First-principles data

Within r2SCAN+rVV10, the reaction AlCl3(PMe3)2* + 3 H* (on O) → Al vacancy holding 3 H + AlCl3(PMe3)2(g) at a top Al atom (originally bonded to 3 O) on bare amorphous Al2O3 (1.11 nm² cell) (remark: not checked against measurements; a state may be metastable; crowded by its periodic images; one patch of a glass that a learned potential made) is found to have an energy change on desorption of the etch product of 1.97 eV.